| formula | system | functional | remark | H···H distance in the TS, breaking bond [Å] | r(H···Cl) of the newly forming bond in the transition structure [Å] | TS imaginary mode frequency with a frozen slab (absolute value) [1/cm] | net charge on the adsorbate at the saddle point (Bader partitioning) [e] | ΔZPE‡ (forward) [eV] |
|---|---|---|---|---|---|---|---|---|
| reaction H2* + Cl* → HCl* + H* on Rh(111) precovered with 6.0 I per nm² | A = 1.01 nm² | rev-vdW-DF2 | DFT didn't follow the whole path | 0.76 | 2.26 | 311 | -0.51 | 0.00 |